Calculated properties

When ZnNi9O4(OH)8F4 (P2/m) is calculated with r2SCAN+U, the bulk modulus B is 99 GPa. When Sr3Au2 (R-3) is calculated with r2SCAN+rVV10, the bulk modulus B is 32 GPa. When LaAcCoAlO6 (P4/nmm) is calculated with r²SCAN, the bulk modulus B is 213 GPa. When CsTh2As3 (P-6m2) is calculated with r2SCAN+rVV10, the bulk modulus B is 50 GPa.